* ZrSiS in P4/nmm, (001) surface: r²SCAN+rVV10 work function Φ 4.8 eV
* W3B in Cmcm, (010)-oriented surface: DFT (r2SCAN) work function Φ 4.6 eV